Simulation summary

Task: estimate the r²SCAN result for ordered Cd₀.₈Hg₀.₂Se (P3m1, No. 156) (under biaxial strain of +1.2% in the (0001) plane).
Answer: ε_zz (z normal to the (0001) plane) -1.089 %

Q: What does PBE+D3(BJ) give for ordered In₀.₅Ga₀.₅Se (R3m, No. 160) (under biaxial strain of -1.6% in the (0001) plane)?
A: The ε_zz (z normal to the (0001) plane) is 1.032 %.

Task: estimate the rev-vdW-DF2 result for WNbP₂Br₂ (P6̄m2, No. 187) (under biaxial strain of +1.6% in the (0001) plane).
Answer: ε_zz (z normal to the (0001) plane) -1.048 %

Q: What does DFT-LDA give for hcp Tm (under biaxial strain of +1.5% in the (0001) plane)?
A: The ε_zz (z normal to the (0001) plane) is -0.317 %.

Task: estimate the GGA-PBEsol result for RuCo₃GeSi₃ (R3, No. 146) (under biaxial strain of +1.5% in the (0001) plane) (remark: doubtful).
Answer: ε_zz (z normal to the (0001) plane) -1.241 %

Task: estimate the GGA-PBE result for Fe₃Co₃S₈ (R3̄m, No. 166) (under biaxial strain of -1.5% in the (0001) plane).
Answer: ε_zz (z normal to the (0001) plane) 1.395 %

Q: What does GGA-PBE give for hexagonal Ni₃N (under biaxial strain of -2% in the (0001) plane)?
A: The ε_zz (z normal to the (0001) plane) is 2.331 %.

Task: estimate the GGA-PBE result for CuPt-ordered In₀.₅Ga₀.₅As (under biaxial strain of -0.5% in the (0001) plane).
Answer: ε_zz (z normal to the (0001) plane) 0.249 %

Task: estimate the PBE+D3(BJ) result for WMoSe4 (P-6m2) (+1.2% biaxial strain in the (0001) plane).
Answer: ε_zz (z normal to the (0001) plane) -0.466 %

Q: What does r2SCAN+D3(BJ) give for In₂Ga₂SSe₃ (P3m1, No. 156) (under biaxial strain of +1% in the (0001) plane)?
A: The ε_zz (z normal to the (0001) plane) is -0.729 %.

Task: estimate the GGA-PBEsol result for TiO2 (P3221) (-0.8% biaxial strain in the (0001) plane).
Answer: ε_zz (z normal to the (0001) plane) 1.052 %

Task: estimate the GGA-PBEsol result for SrMgSe₂ (R3̄m, No. 166) (under biaxial strain of -1.5% in the (0001) plane).
Answer: ε_zz (z normal to the (0001) plane) 1.121 %

Q: What does PBE+D3(BJ) give for TaWSe₄ (P6̄m2, No. 187) (under biaxial strain of +1.5% in the (0001) plane)?
A: The ε_zz (z normal to the (0001) plane) is -0.944 %.

Q: What does GGA-PBEsol give for wurtzite GaN (under biaxial strain of -1.5% in the (0001) plane)?
A: The ε_zz (z normal to the (0001) plane) is 0.720 %.

Task: estimate the GGA-PBEsol result for Cd2AsBr (P3m1) (+0.5% biaxial strain in the (0001) plane).
Answer: ε_zz (z normal to the (0001) plane) -0.428 %

Q: What does GGA-PBEsol give for V₂CO (R3̄m, No. 166) (under biaxial strain of +2% in the (0001) plane)?
A: The ε_zz (z normal to the (0001) plane) is -1.556 %.